Computed values

Q: What does PBE+D3(BJ) give for a sheet of Hf2TiSnS8 in Cm (2 layers)?
A: The mh* (harmonic average over directions) is 0.397 m_e.

Q: What does DFT-PBEsol give for RbCsAs2O4 in Pmc2_1?
A: The mh* (harmonic average over directions) is 3.433 m_e and the ΔH_mix relative to RbAsO2 (Pbcm) and CsAsO2 (Pbcm) is 5.006 meV atom⁻¹.

Task: estimate the DFT (r2SCAN) result for ordered Cs0.75K0.25Br in Im-3m.
Answer: mh* (harmonic average over directions) 1.853 m_e

Task: estimate the DFT (r2SCAN) result for the scandium indium copper oxide ScIn2Cu3O6 in C2/m (remark: doubtful).
Answer: mh* (harmonic average over directions) 2.937 m_e

Task: estimate the r2SCAN+D3(BJ) result for a freestanding sheet of ordered InTe0.5Se0.5 in R3m (3 ML).
Answer: mh* (harmonic average over directions) 2.048 m_e

Q: What does PBE+D3(BJ) give for Be2Br3Cl in Cm?
A: The mh* (harmonic average over directions) is 3.316 m_e, the Hill shear modulus is 6.53 GPa, the polycrystalline Young's modulus (Hill) is 16.23 GPa, the highest phonon frequency at q = 0 for the cell used in the calculation is 623.1 cm-1, the ΔH_mix relative to BeCl2 (Ibam) and BeBr2 (Ibam) is 2.294 meV atom⁻¹ and the isotropic Poisson ratio (VRH) is 0.242.

Q: What does DFT-PBEsol give for SnGeSi4O12 in C2 (remark: doubtful)?
A: The mh* (harmonic average over directions) is 3.836 m_e.

Q: What does DFT-PBE give for Ga2Al2Se3S3 in Cm?
A: The mh* (harmonic average over directions) is 0.829 m_e.

Task: estimate the r2SCAN+rVV10 result for WMoSeTe3 in Pm (remark: doubtful).
Answer: mh* (harmonic average over directions) 1.315 m_e

Task: estimate the DFT-PBE result for the zinc hafnium oxide ZnHfO3 in R3c (remark: doubtful).
Answer: mh* (harmonic average over directions) 2.379 m_e

Task: estimate the DFT-PBE result for K2BiSbO6 in R3 (remark: doubtful).
Answer: mh* (harmonic average over directions) 5.863 m_e

Q: What does PBE+D3(BJ) give for Ga3AlTe2SeS in P3m1?
A: The mh* (harmonic average over directions) is 0.349 m_e and the ΔH_mix relative to Ga4Te2SeS (P3m1) and Al4Te2SeS (P3m1) is 13.07 meV atom⁻¹.